Compound & System & Method & Remark & LTC at 300 K with the defect modelled solely by its mass difference ΔM [W/mK] \\
\hline
3C-silicon carbide & Cu on the C site, defect charge +3, off-center Cu resembling an interstitial next to a vacancy, scattering by free carriers excluded, 1e20 defects per cm³ & HSE06 (partly with r2SCAN force constants) + T-matrix and Boltzmann transport & the same calculation in r2SCAN missed its lab check on dopants that give free carriers; may not be converged in the phonon mesh; from a small supercell, whose images affect the defect strongly & 265 \\